DFT results

LDA gives triclinic Al7P4SbAs2 (P1, no. 1) (remark: doubtful: it includes the strain energy of another functional's geometry) a formation energy referenced to the R3 phases of Al7P4Sb3 and Al7P4As3 of 4.330 meV/atom.